A free-standing 1.33 nm thick (100) film of Rh in Fm-3m (7 atomic layers, 300 K, current along [001]) was studied in PBEsol + non-self-consistent spin-orbit coupling on rescaled r²SCAN geometries (remark: not checked against measurements), where its ballistic conductance per unit width equals 30.7 G₀/nm, its ballistic electrical conductance divided by cross-section area equals 1.80 ×10¹⁵ S/m², its ballistic conductance per area normalized to the bulk value equals 0.768 and its conductivity relative to bulk at the same constant relaxation time equals 0.578.
Within PBEsol + non-self-consistent spin-orbit coupling on rescaled r²SCAN geometries, a free-standing (111) slab, 2.22 nm thick, of iridium (Ir) in Fm-3m (10-layer slab at 300 K, current in the [1-21] direction) (remark: not checked against measurements) is found to have a Sharvin conductance per width GSh/W at a Fermi-level offset of -0.2 eV of 46.9 G₀/nm, a Sharvin conductance per width GSh/W at a Fermi-level offset of -0.1 eV of 46.6 G₀/nm, a Sharvin conductance per width GSh/W at a Fermi-level offset of +0.1 eV of 45.6 G₀/nm and a Sharvin conductance per width GSh/W at a Fermi-level offset of +0.2 eV of 44.8 G₀/nm.
Within PBEsol on rescaled r²SCAN geometries, a free-standing (100) slab, 0.72 nm thick, of copper (Cu) in Fm-3m (thickness: 4 atomic layers, top-side adsorbate: ordered N at 7.8 atoms/nm², temperature: 300 K, transport direction: [001]) (remark: not checked against measurements) is found to have a ballistic conductance per unit width of 5.36 G₀/nm, a ballistic electrical conductance divided by cross-section area of 0.583 ×10¹⁵ S/m², a ballistic conductance per area normalized to the bulk value of 0.522, a conductivity relative to bulk at the same constant relaxation time of 0.336 and a fraction of the adsorbate-free film's ballistic conductance along the same lattice direction of 0.516.
Within PBEsol + non-self-consistent spin-orbit coupling on rescaled r²SCAN geometries, a free-standing (10-10) slab, 0.76 nm thick, of tantalum(III) nitride (TaN) in P-6m2 (6-atomic-layer slab, asymmetrically terminated, topmost layer Ta, 300 K, J ∥ [1-210]) (remark: not checked against measurements) is found to have a Sharvin conductance per width GSh/W at a Fermi-level offset of -0.2 eV of 6.32 G₀/nm, a Sharvin conductance per width GSh/W at a Fermi-level offset of -0.1 eV of 6.13 G₀/nm, a Sharvin conductance per width GSh/W at a Fermi-level offset of +0.1 eV of 6.38 G₀/nm and a Sharvin conductance per width GSh/W at a Fermi-level offset of +0.2 eV of 6.79 G₀/nm.
A free-standing 0.85 nm thick (001) film of TiSi2 in Fddd (with a the shortest axis and c the longest, 4 atomic layers, 300 K, current along [1-10]) was studied in PBEsol on rescaled r²SCAN geometries (remark: not checked against measurements), where its Sharvin conductance per width GSh/W at a Fermi-level offset of -0.2 eV equals 6.12 G₀/nm, its Sharvin conductance per width GSh/W at a Fermi-level offset of -0.1 eV equals 6.49 G₀/nm, its Sharvin conductance per width GSh/W at a Fermi-level offset of +0.1 eV equals 7.52 G₀/nm and its Sharvin conductance per width GSh/W at a Fermi-level offset of +0.2 eV equals 7.68 G₀/nm.
A free-standing (100) slab, 1.02 nm thick, of scandium trialuminide (Al3Sc) in Pm-3m (conduction along [010] at 300 K, ordered array of 6 oxygen adatoms per nm² on the upper face of 5 atomic layers ending in aluminum on both sides) was studied in RPBE on rescaled r²SCAN geometries (remark: not checked against measurements), where its Sharvin conductance per width GSh/W at a Fermi-level offset of -0.2 eV equals 4.32 G₀/nm, its Sharvin conductance per width GSh/W at a Fermi-level offset of -0.1 eV equals 4.79 G₀/nm, its Sharvin conductance per width GSh/W at a Fermi-level offset of +0.1 eV equals 5.79 G₀/nm and its Sharvin conductance per width GSh/W at a Fermi-level offset of +0.2 eV equals 5.77 G₀/nm.
A free-standing (001) slab, 1.18 nm thick, of niobium monoarsenide (NbAs) in I41md (8-atomic-layer asymmetric slab, ordered N adsorption on the Nb-terminated top side at 8.3 × 10¹⁴ atoms/cm², 300 K, conduction along the low-conductance in-plane <100> axis) was studied in RPBE on rescaled r²SCAN geometries (remark: not checked against measurements), where its ballistic conductance per unit width equals 4.92 G₀/nm, its ballistic electrical conductance divided by cross-section area equals 0.321 ×10¹⁵ S/m², its ballistic conductance per area normalized to the bulk value equals 6.01, its conductivity relative to bulk at the same constant relaxation time equals 4.15 and its fraction of the adsorbate-free film's ballistic conductance along the same lattice direction equals 1.16.
A free-standing (110) slab, 1.05 nm thick, of rhodium aluminide (RhAl) in Pm-3m (thickness: 5 atomic layers, top-side adsorbate: ordered F at 8 atoms/nm², temperature: 300 K, transport direction: [001]) was studied in RPBE on rescaled r²SCAN geometries (remark: not checked against measurements), where its Sharvin conductance per width GSh/W at a Fermi-level offset of -0.2 eV equals 9.36 G₀/nm, its Sharvin conductance per width GSh/W at a Fermi-level offset of -0.1 eV equals 8.54 G₀/nm, its Sharvin conductance per width GSh/W at a Fermi-level offset of +0.1 eV equals 6.71 G₀/nm and its Sharvin conductance per width GSh/W at a Fermi-level offset of +0.2 eV equals 6.49 G₀/nm.